LDA run on Cu2O in Pn-3m, (111) surface, 9.9 Å film finished: conduction band minimum below the vacuum level = 4.75 eV [measured: Cu2O (cuprite, Pn-3m): electron affinity 3.1 eV (300 K, approximate)]